Simulation summary

* LiTaTe2 in P63/mmc: r2SCAN lowest optical phonon frequency at Γ (imaginary shown as negative) 31.13 cm^-1
* Au2NiSn in R3m, +5.4% shear strain between [1-100] and [0001]: PBEsol average DOS within approximately ±0.2 eV of the Fermi level 0.545 states/eV per atom, mean carrier speed at the Fermi energy 6.236 10⁵ m/s, E_strained − E_unstrained 2.639 meV atom⁻¹, stress in shear 0.942 GPa
* Ag2SnSiTe4 in P1, +3% uniaxial strain along [010]: PBEsol a-axis lattice constant 6.878 Å, length of lattice vector b 7.244 Å, c lattice constant 9.697 Å, theoretical density 6.018 g/cc, average nearest-neighbor distance ⟨dNN⟩ 2.628 Å, distance from tellurium to the closest atom in its first coordination shell 2.479 Å
* Ta4Ir5Bi5 in I-4: PBEsol (remark: doubtful: two programs disagree under PBEsol) electron effective mass 0.78 mₑ
* Y3Ni2Ag3 in P-62m, -2% biaxial strain in the (0001) plane: PET-OMAD-S (machine-learned potential) E_strained − E_unstrained 5.388 meV atom⁻¹, mean biaxial stress (tension positive) -2.299 GPa
* Nb2Ni3Si4 in P-3m1: MACE-MPA-0 (machine-learned potential) (remark: without LO-TO splitting) ω_max(Γ) 326 cm^-1
* Ba3Sr5Mg in Imm2, orthorhombic, -0.75% equibiaxial strain in (010): r2SCAN a-axis lattice constant 5.021 Å, length of lattice vector b 13.90 Å, c lattice constant 13.76 Å, theoretical density 3.025 g/cc, average nearest-neighbor distance ⟨dNN⟩ 3.991 Å, distance from magnesium to the closest atom in its first coordination shell 3.902 Å
* Ni5CuP in P4/mmm, tetragonal: RPA@PBEsol (remark: doubtful: it includes the strain energy of another functional's geometry) E_form -0.15 eV per atom